Calculated properties

Al5C3N in No. 194
functional: HSE06
computed minimum vertical gap between the valence and conduction bands: 3.07 eV

Y2SO6 in P212121
functional: r²SCAN
computed minimum vertical gap between the valence and conduction bands: 4.23 eV

CuGaSnS4 (copper gallium tin sulfide) in No. 82
functional: HSE06
computed minimum vertical gap between the valence and conduction bands: 2.09 eV

hexagonal InGaO3 in P63/mmc
functional: HSE06
computed minimum vertical gap between the valence and conduction bands: 3.51 eV
experimental value: InGaO3 (β-Ga2O3 type, C2/m): band gap = 3.3 eV (approximate)

Li2PtO2 (lithium platinum oxide) in No. 71
functional: HSE06+D3
computed minimum vertical gap between the valence and conduction bands: 3.79 eV
crystallographic density D_x: 8.10 g cm⁻³
energy relative to competing phases: 31 meV/atom

Bi6MoO12 (bismuth molybdenum oxide) in No. 4
functional: r2SCANh
computed minimum vertical gap between the valence and conduction bands: 3.62 eV
computed band gap including spin-orbit coupling: 3.15 eV
crystallographic density D_x: 8.22 g cm⁻³
energy relative to competing phases: 22 meV/atom

In2SnTe (indium tin telluride) in No. 122
functional: HSE06
computed minimum vertical gap between the valence and conduction bands: 0.32 eV

Sr2BiScO6 in P21/c
functional: HSE06
computed minimum vertical gap between the valence and conduction bands: 3.86 eV